Formula, System, Method, Remark, ΔΔE_ads vs. clean surface (positive = weaker binding) [eV]
Ru(dmpd)2 adsorbed on Ru(10-15) precovered with 11.8 H per nm², "1.69 nm² cell, dmpd: 2,4-dimethylpentadienyl", optB88-vdW//rev-vdW-DF2, the same calculation in rev-vdW-DF2 missed its lab check on clean surfaces; an adsorbed state may be short-lived; it binds differently on the clean surface, 2.37
SiH₃SiH₂ on the Si-terminated CoSi₂(111) surface with a precoverage of 3.4 EtCp per nm², 1.49 nm² surface supercell, RPBE//rev-vdW-DF2, the same calculation in rev-vdW-DF2 missed its lab check on clean surfaces; a bond is so stretched that an adsorbate may be little more than its pieces; the layer has a lower arrangement that the search missed; the clean surface was searched harder than the layer; the clean surface's cell may differ in width, 1.10
AlH3(N(CH3)3) adsorbed on Mo(110) precovered with 2.9 (CH3)3CN per nm², 1.75 nm² cell, rev-vdW-DF2, this method missed its lab check on clean surfaces; it may split as it lands; an adsorbed state may be short-lived; the clean surface's cell may differ in width, 0.89
HCOO adsorbate on Rh(111) precovered with acetylacetonate (acac) at an areal density of 1.3 nm⁻², "1.57 nm² cell, acac: acetylacetonate", r2SCAN+rVV10//rev-vdW-DF2, the same calculation in rev-vdW-DF2 missed its lab check on clean surfaces; the slab's lower magnetic state isn't used; the clean surface's cell may differ in width, -0.15